DFT results

| Compound | Space group | Functional | Result |
|---|---|---|---|
| Nb$_{2}$VIr$_{9}$ | P4/mmm, #123 | r2SCAN | resistivity times mean free path along worst axis 16.4 ×10⁻¹⁶ Ω m² |
| Mg$_{3}$MnCo$_{8}$ | R3m, #160 | r2SCAN | resistivity times mean free path along worst axis 12.5 ×10⁻¹⁶ Ω m²; spin polarisation of current 63 % |
| Co$_{2}$Ni$_{4}$Zn | C2/m, #12 | r2SCAN | resistivity times mean free path along worst axis 10.4 ×10⁻¹⁶ Ω m²; spin polarisation of current 75 % |
| Ti$_{5}$Mo | P$\bar{1}$, #2 | r2SCAN | resistivity times mean free path along worst axis 19.9 ×10⁻¹⁶ Ω m² |
| Sr2Pd6As | C2/m | r2SCAN | resistivity times mean free path along worst axis 23.2 ×10⁻¹⁶ Ω m² |
| Cs3Y2ThS6 | C2/m | r2SCAN+rVV10 | resistivity times mean free path along worst axis 52.8 ×10⁻¹⁶ Ω m² |
| MnCuAu$_{2}$ | Pmmn, #59 | r2SCAN | resistivity times mean free path along worst axis 10.7 ×10⁻¹⁶ Ω m²; spin polarisation of current 35 % |
| Pt$_{7}$Ag$_{6}$ | R$\bar{3}$m, #166 | r2SCAN | resistivity times mean free path along worst axis 39.2 ×10⁻¹⁶ Ω m² |